r²SCAN with spin–orbit coupling predicts that p-type carriers in Al₂Si₂O₇ [C2/m, no. 12] has a thermoelectric power (TEP) at 300 K with doping of 1e+18 per cubic centimetre of 781 μV K⁻¹, a thermoelectric power (TEP) at 300 K with doping of 1e+19 per cubic centimetre of 583 μV K⁻¹, a thermoelectric power (TEP) at 300 K with doping of 1e+20 per cubic centimetre of 386 μV K⁻¹ and a thermoelectric power (TEP) at 300 K with doping of 1e+21 per cubic centimetre of 197 μV K⁻¹.

r²SCAN+rVV10 predicts that Ba₂Zn₂Sb₂O [P6₃/mmc, no. 194] (300 K) has a phonon thermal conductivity in the a direction inside one 100 nm grain of 2.7 W m⁻¹ K⁻¹, a κ_L ∥ b (within one 100 nm grain) of 2.7 W m⁻¹ K⁻¹ and a single-grain lattice thermal conductivity κ_l (c axis, 100 nm grain) of 1.9 W m⁻¹ K⁻¹.

DFT (r2SCAN) gives La₃BiO₇ [Cmcm, no. 63] a root-mean-square displacement of La along one axis at 298 K of 0.072 Å, a root-mean-square displacement of Bi along one axis at 298 K of 0.058 Å and a root-mean-square displacement of O along one axis at 298 K of 0.094 Å.

DFT (r2SCAN) predicts that orthorhombic PtGe has a maximum phonon energy of 31 meV.